Compound	Space group	Method	Shear modulus of elasticity [GPa]	Young's modulus E [GPa]	Poisson coefficient	Volumetric mass density [g/cm³]	Incompressibility K [GPa]	A_U	experimental value
Zr₄SiC₂Sb	P6̄m2, hexagonal	r2SCAN meta-GGA	73.7	190	0.29	6.55	149	0.63	-
V₂P₃O₁₂	P1̄, triclinic	r2SCAN+U	46.0	111	0.20	2.99	60.7	0.96	-
Pt₂IrRhLa₆	R3, rhombohedral	r2SCAN meta-GGA	16.9	44.4	0.31	8.12	39.0	0.13	-
Zr₃Te₄	P6₃/m, hexagonal	r2SCAN+rVV10	31.0	77.1	0.24	6.19	50.1	0.44	-
C₁₃H₁₃CuN₃O₃	P2₁, monoclinic	r2SCAN+rVV10	5.9	15.5	0.30	1.65	12.2	1.5	-
VSr₂F₇	P2₁/c, monoclinic	r2SCAN+U	39.2	101	0.29	4.51	80.4	0.21	-
Zn₂CdMgSe₄	I4̄2m, tetragonal	r2SCAN+rVV10	21.0	56.5	0.34	4.90	59.3	0.93	-
ZnYCa₂	P4mm, tetragonal	r2SCAN meta-GGA	20.6	50.2	0.22	3.07	29.5	0.12	-
orthorhombic BaF2	Pnma	r2SCAN meta-GGA	20.8	56.1	0.35	5.43	60.0	0.91	density = 5.409 g/cm³ (orthorhombic), bulk modulus = 51 GPa (PbCl2 type); BaF2 (Fm-3m): Young's modulus = 66.8 GPa (298 K, Hill average of single-crystal elastic constants); BaF2 (fluorite, Fm-3m): shear modulus = 25.1 GPa; BaF2 (phase not stated): Poisson's ratio = 0.31 (195 K, Hill average of single-crystal elastic constants)
MoNa₂O₂F₄	P2₁/c, monoclinic	r2SCAN meta-GGA	13.8	35.5	0.28	3.27	26.3	2.2	-
ZrNbNi6	P-6m2	r2SCAN meta-GGA	86.0	227	0.32	8.98	210	0.33	-
La₂CaTe₄	P2/m, monoclinic	r2SCAN+rVV10	20.1	50.2	0.25	5.21	32.6	0.68	-